a-Si$_{0.7}$Ba$_{0.2}$Y$_{0.1}$O$_{1.361}$N$_{0.259}$ was studied in r2SCAN+rVV10 (remark: a learned potential made the glass; this method failed its lab check; its conductivities tend to be low), where its Allen-Feldman thermal conductivity (100 K) equals 0.336 W/(m K), its Allen-Feldman thermal conductivity (150 K) equals 0.454 W/(m K), its Allen-Feldman thermal conductivity (200 K) equals 0.538 W/(m K), its Allen-Feldman thermal conductivity (250 K) equals 0.599 W/(m K), its Allen-Feldman thermal conductivity (400 K) equals 0.708 W/(m K) and its Allen-Feldman thermal conductivity (500 K) equals 0.747 W/(m K).